AlInP2 in No. 115 by DFT (r2SCAN) -> V/N 23 A^3/atom